Task: estimate the GGA-PBEsol result for SrCaAg4Al4 (space group No. 74).
Answer: volume 20.8 Å³/atom

Q: What does PET-OMAD-S+D3(BJ) (machine-learned potential) give for an isolated sheet of silicon monoselenide (SiSe) (space group No. 36) (number of layers: 3) (remark: doubtful)?
A: The cleavage energy is 0.54 J/m2.

Q: What does r²SCAN+D3(BJ) give for MgHfAs2 (space group No. 160)?
A: The density of states within about 0.4 eV of the Fermi level is 0.201 states/eV per atom.

Q: What does r2SCAN meta-GGA give for Hf3Pt (space group No. 223)?
A: The lattice constant a is 5.369 Å, the density is 15.67 g/cm³, the mean distance to the nearest neighbour is 2.764 Å and the mean distance from Pt to its 12 nearest neighbours is 3.002 Å.

Task: estimate the r2SCAN meta-GGA result for Cr8N (space group No. 136).
Answer: lattice constant a 8.280 Å and lattice constant c 2.838 Å

Q: What does GAM give for Fe6Co2PdPtNi6 (space group No. 42)?
A: The density of states within about 0.4 eV of the Fermi level is 0.838 states/eV per atom, the spin polarisation near the Fermi level is -68.09 % and the largest spin moment on one atom is 3.106 μB.

Task: estimate the r2SCAN meta-GGA result for the (001) surface of Ca2AgN (space group No. 63) (4.9-Å-thick slab).
Answer: work function 2.62 eV

Q: What does GGA-PBEsol give for a (110) surface slab of MgNi2Ga (~8 Å thick, outermost Ga replaced by In)?
A: The work function is 4.20 eV.

Task: estimate the GGA-PBEsol result for a (110) film of HfTiNbSn (about 12 Å thick, with Al for the outermost Sn).
Answer: theoretical band gap 0.00 eV

Task: estimate the GGA-PBEsol result for MnFe6Pt2Ni (space group No. 99) (remark: doubtful).
Answer: lattice constant a 2.655 Å and lattice constant c 16.87 Å

Q: What does DFT-LDA give for CdHg2ZnTe4 (space group No. 115)?
A: The theoretical gap between filled and empty levels is 0.063 eV.

Task: estimate the HSE06 hybrid DFT result for an isolated sheet of InTaOBr4 (space group No. 5) (1-layer-thick film).
Answer: mean electron mass 0.49 m_e